DFT results

We ran DFT-PBEsol on (0001) cleavage through a layer of substitutional Mo on Co sites in cobalt (P6₃/mmc, hexagonal) (4.78 Mo per nm² or 1 per 4 primitive cells of the plane, neutral cell, cut between atomic planes 1.98 Å apart) and found that its cleavage stress σ at an opening of 2.2 Å (unrelaxed) is 6.47 GPa.
When Mn at the Si position (Mn_{Si}) in sinoite (disilicon dinitride oxide) (in its lowest form at each charge) is calculated with DD-r²SCAN (remark: the supercell may bias an open shell's anisotropy; not checked against measurements), the ∂E^f/∂ε_biax, (001) plane, tensile ε > 0, q = -1, EF = VBM is -198 meV/% and the formation energy change per unit tensile strain under [100] uniaxial stress, q = -1, EF at the valence band maximum is -91 meV/%.